Within MACE-MPA-0 (machine-learned potential), AgAuPdSn (Pmn21) is found to have a polycrystalline shear modulus in the Voigt-Reuss-Hill approximation of 17.44 GPa, a polycrystalline Young's modulus (Hill) of 49.28 GPa, a frequency of the highest optical mode at Γ in the computed cell of 139.1 cm-1, a Poisson's ratio (Hill) of 0.413, a longitudinal wave velocity of the polycrystalline aggregate of 3.127 km/s and a polycrystalline shear wave velocity of 1.206 km/s.

Within PBE, SnGe2 (No. 74) is found to have a V/N of 28 A^3/atom.

Within MS2, TaNbW2Ge2Si6 (No. 6) (superlattice period 1 + 1) (remark: doubtful: it includes the strain energy of another functional's geometry) is found to have a formation energy of -0.2 eV per atom.

HfZrS4 (P-3m1) (1 + 1 superlattice) was studied in PBE+D3(BJ), where its calculated density equals 5.088 g/cm3, its mean nearest-neighbor separation equals 2.546 Å, its a-axis length equals 3.616 Å, its unit-cell parameter c equals 11.47 Å, its avg. distance from Zr to its 6 NNs equals 2.553 Å and its avg. distance from Hf to its 6 NNs equals 2.540 Å.

hexagonal MnNiGe (P63/mmc) was studied in PBE, where its DOS within ~0.4 eV of EF equals 0.673 states/eV per atom, its spin polarisation in the vicinity of the Fermi level equals -16.58 % and its max. atomic spin moment ms equals 2.773 μ_B.

A two-dimensional (2D) nanosheet of MoSSe (bilayer, parallel stacking, S above a hollow site) was studied in rev-vdW-DF2, where its computed energy band gap equals 0.8 eV.

A sheet of VTeSe (two layers, turned 180°, Se over V) was studied in vdW-DF, where its net magnetization equals 0.3 μB per atom.

cubic LaScO3 was studied in r²SCAN, where its hole effective mass (harmonic mean over directions) equals 0.753 m₀.

Within PET-OMAD-S (machine-learned potential), In3PSb2 (P3m1) is found to have a bulk modulus of 46 GPa.

SnGe3S2TeSe (No. 6) (superlattice period 1 + 1) was studied in LDA, where its electron band mass equals 0.35 m₀.

A two-dimensional (2D) nanosheet of GeBiSbS4 was studied in HSE03, where its computed energy band gap equals 0.4 eV.

Within PBE, LaScLu2O6 (P3m1) (2 + 2 superlattice) is found to have a computed energy band gap of 2.9 eV.